Simulation summary

compound	system	theory	work function after adsorption [eV]
clean Mo(110) surface	intact adsorbed HfCl4, coverage 0.89 per nm²	r2SCAN on r2SCAN+rVV10 geometries	4.25
Ru(0001) with a quarter monolayer of atomic oxygen adsorbed at hcp hollows in a (2×2) arrangement	intact adsorbed tricarbonyl(1,3-cyclohexadiene)ruthenium, coverage 0.99 per nm²	r2SCAN on r2SCAN+rVV10 geometries	4.25